α-cristobalite SiO2(101) with 4.9 single silanols per nm², band of the bend of OH bonded to Hf and Si (the lower in wavenumber of 2 such; one mode per cell) at the reacting site after the step Ta-O-H* + HfCl4 → Ta-O-HfCl3* + HCl (earlier: TaCl5 binds at O-H and loses Cl as HCl, then H2O replaces the grafted group's Cl with OH, releasing HCl (four times)), 1.6 nm² cell; DFT-PBEsol (remark: not checked against measurements; the product may have lower forms; less sure, as it couples to atoms that were held); absolute IR intensity A per cell (E-field perpendicular to the surface): 5.7 km/mol